Formula & System & Functional & Remark & Result \\
\hline
a free-standing (111) film of 6 cation layers cut from polar orthorhombic (Pca21) HfO2 & polar axis c, with 1 × (OH⁻ added on the positive face and H⁺ added on the negative face), doped with 1 La for Hf and 1 interstitial H per 45 Å² cell, dopants in the outermost cation layer at the polarization's positive face & LDA on r2SCAN+rVV10 geometries & not checked against measurements; includes a lasting rearrangement of the host; sensitive to the arrangement of H & change in vacuum-level offset upon doping (positive-polarization face minus negative-polarization face) -0.75 eV \\
a free-standing (111) film of 6 cation layers cut from polar orthorhombic (Pca21) ZrO2 & polar axis c, 1×2 cell, with 2 × (OH⁻ added on the positive face and H⁺ added on the negative face), doped with 2 Y for Zr and 1 O vacancy per 92 Å² cell, dopants in the middle layers & PBEsol on r2SCAN+rVV10 geometries & not checked against measurements; sensitive to the arrangement of H; its sign can depend on which middle layer the dopants took & change in vacuum-level offset upon doping (positive-polarization face minus negative-polarization face) -0.33 eV \\
unsupported (101) nanosheet comprising 6 cationic layers of t-ZrO2 (P42/nmc) & indexed on a 3.6 × 3.6 × 5.2 Å cell, with 2 H2O taken up on each face, doped with 2 La for Zr and 1 O vacancy per 45 Å² cell, dopants in the outermost cation layer & r2SCAN on r2SCAN+rVV10 geometries & not checked against measurements; includes a lasting rearrangement of the host; sensitive to the arrangement of H & vacuum-level offset of the doped film minus that of the undoped film (dopant-side face relative to the opposite face) -0.59 eV \\
a free-standing (111) film of 6 cation layers cut from polar orthorhombic (Pca21) Hf0.5Zr0.5O2 & polar axis c, Hf and Zr in alternate planes, with 1 × (OH⁻ added on the positive face and H⁺ added on the negative face), doped with 1 Sr for Hf and 1 O vacancy per 45 Å² cell, dopants in the outermost cation layer at the polarization's positive face & r2SCAN on r2SCAN+rVV10 geometries & not checked against measurements; includes a lasting rearrangement of the host; sensitive to the arrangement of H & change in vacuum-level offset upon doping (positive-polarization face minus negative-polarization face) -0.95 eV \\
vacuum-separated Hf0.5Zr0.5O2 (-111) slab containing 6 cation layers and constructed from the monoclinic structure (space group P21/c) & Hf and Zr in alternate planes, with 2 H2O taken up on each face, doped with 1 La for Hf and 1 interstitial H per 44 Å² cell, dopants in the outermost cation layer at the face with the higher vacuum level before doping & LDA on r2SCAN+rVV10 geometries & not checked against measurements; sensitive to the arrangement of H & vacuum-level shift on doping at the face where the level was initially higher minus that at the face where it was initially lower -0.20 eV \\
unsupported (101) nanosheet comprising 6 cationic layers of t-Hf0.5Zr0.5O2 (P42/nmc) & indexed on a 3.6 × 3.6 × 5.2 Å cell, Hf and Zr in alternate planes, with 2 H2O taken up on each face, doped with 2 Gd for Hf and 1 O vacancy per 45 Å² cell, dopants in the second cation layer at the face with the higher vacuum level before doping & r2SCAN+rVV10 & not checked against measurements; includes a lasting rearrangement of the host; includes a move of the O vacancy to the surface; sensitive to the arrangement of H & vacuum-level shift on doping at the face where the level was initially higher minus that at the face where it was initially lower -1.75 eV \\
vacuum-separated Hf0.5Zr0.5O2 (001) slab containing 6 cation layers and constructed from the monoclinic structure (space group P21/c) & Hf and Zr in alternate planes, 2×1 cell, bare, doped with 1 N for O and 1 F for O per 53 Å² cell, dopants in the middle layers & PBEsol on r2SCAN+rVV10 geometries & not checked against measurements; its sign can depend on which middle layer the dopants took & vacuum-level shift on doping at the face where the level was initially higher minus that at the face where it was initially lower 0.38 eV \\
vacuum-separated ZrO2 (-111) slab containing 6 cation layers and constructed from the monoclinic structure (space group P21/c) & 2 H2O per side, doping 1 Sr_Zr and 1 V_O per 44 Å² cell, dopants in the top cation layer & r2SCAN+rVV10 & not checked against measurements; includes a lasting rearrangement of the host; sensitive to the arrangement of H & vacuum-level offset of the doped film minus that of the undoped film (dopant-side face relative to the opposite face) -0.85 eV \\